With HISS, we obtain for ordered Mg0.5Zn0.5Te (Pna21) a computed minimum direct energy gap of 3.132 eV. With DFT-HSE06, we obtain for Mg2Cd3S5 (Imm2) a computed minimum direct energy gap of 2.736 eV. Calculations on an In4AlP2As3(010) slab (Cm) (d_slab = 8.4 Å) with DFT-HSE06 yield a computed minimum direct energy gap of 1.868 eV. Calculations on a BaIrO5(010) slab (P-1) (d_slab = 11.6 Å) with HSE12s (remark: doubtful) yield a computed minimum direct energy gap of 0.454 eV.